Mg<sub>5</sub>Pd<sub>2</sub>Zn (Pbam) / r2SCAN / Drude plasma frequency: 5.88 eV / root-mean-square Fermi velocity: 8.75 ×10⁵ m/s / figure of merit ρ<sub>0λ</sub>: 13.2 ×10⁻¹⁶ Ω m² / plasma frequency along the direction where it is lowest: 5.73 eV / largest intraband plasma frequency: 6.03 eV / best-axis ρλ: 12.9 ×10⁻¹⁶ Ω m²
RhPd<sub>2</sub>Al<sub>3</sub> (P-3m1) / r2SCAN / Drude plasma frequency: 6.72 eV / root-mean-square Fermi velocity: 7.54 ×10⁵ m/s / figure of merit ρ<sub>0λ</sub>: 8.78 ×10⁻¹⁶ Ω m² / plasma frequency along the direction where it is lowest: 6.70 eV / largest intraband plasma frequency: 6.76 eV / best-axis ρλ: 8.78 ×10⁻¹⁶ Ω m²
BaAgInSn2 (I4mm) / r2SCAN / Drude plasma frequency: 5.37 eV / root-mean-square Fermi velocity: 9.47 ×10⁵ m/s / figure of merit ρ<sub>0λ</sub>: 17.2 ×10⁻¹⁶ Ω m² / plasma frequency along the direction where it is lowest: 3.59 eV / largest intraband plasma frequency: 6.06 eV / best-axis ρλ: 14.0 ×10⁻¹⁶ Ω m²
Mg<sub>3</sub>Cu<sub>8</sub>In (P3m1) / r2SCAN / Drude plasma frequency: 5.38 eV / root-mean-square Fermi velocity: 7.07 ×10⁵ m/s / figure of merit ρ<sub>0λ</sub>: 13.1 ×10⁻¹⁶ Ω m² / plasma frequency along the direction where it is lowest: 4.32 eV / largest intraband plasma frequency: 5.84 eV / best-axis ρλ: 11.5 ×10⁻¹⁶ Ω m²
SrMg3Rh (Pm-3m) / r2SCAN / Drude plasma frequency: 4.73 eV / root-mean-square Fermi velocity: 6.21 ×10⁵ m/s / figure of merit ρ<sub>0λ</sub>: 15.7 ×10⁻¹⁶ Ω m²
PdVTe<sub>2</sub> (Pmna) / r²SCAN+rVV10 / Drude plasma frequency: 1.05 eV / root-mean-square Fermi velocity: 1.86 ×10⁵ m/s / figure of merit ρ<sub>0λ</sub>: 90.8 ×10⁻¹⁶ Ω m² / plasma frequency along the direction where it is lowest: 0.92 eV / largest intraband plasma frequency: 1.16 eV / best-axis ρλ: 70.0 ×10⁻¹⁶ Ω m²
FePt<sub>12</sub>Cu<sub>3</sub> (P4/mmm) / r2SCAN / Drude plasma frequency: 4.92 eV / root-mean-square Fermi velocity: 3.89 ×10⁵ m/s / figure of merit ρ<sub>0λ</sub>: 9.30 ×10⁻¹⁶ Ω m² / plasma frequency along the direction where it is lowest: 4.63 eV / largest intraband plasma frequency: 5.05 eV / best-axis ρλ: 8.68 ×10⁻¹⁶ Ω m²
CaLaPd<sub>4</sub>Al<sub>2</sub> (P-6m2) / r2SCAN / Drude plasma frequency: 5.02 eV / root-mean-square Fermi velocity: 6.35 ×10⁵ m/s / figure of merit ρ<sub>0λ</sub>: 13.2 ×10⁻¹⁶ Ω m² / plasma frequency along the direction where it is lowest: 4.36 eV / largest intraband plasma frequency: 5.32 eV / best-axis ρλ: 11.8 ×10⁻¹⁶ Ω m²